Simulation summary

MgHg3SeTe3 (R3m) by PBEsol → softest optical mode frequency at q = 0 (negative if unstable) 16.50 1/cm
Hf2RuCu (Fm-3m), +1.6% uniaxial strain along [110], other dimensions held by HSE06 → softest optical mode frequency at q = 0 (negative if unstable) 107.8 1/cm